First-principles data

We ran r²SCAN+rVV10 on CuRhSnS4 [P4122] and found that its crystal density is 5.32 g/cc, its energy above the convex hull of competing phases is -86 meV/atom and its E_coh per atom is 4.30 eV atom⁻¹.